First-principles data

AlIn3P4 (aluminum indium phosphide) [P-43m] by WC => bulk modulus K 71 GPa
Ta5NbN6 (tantalum niobium nitride) [P-62m] by GGA-PBEsol => bulk modulus K 332 GPa
Li3TlSe3 (lithium thallium selenide) [Pm-3m] by r²SCAN => bulk modulus K 39 GPa
AlGaIn2AsP3 [Cm] by GGA-PBEsol => bulk modulus K 72 GPa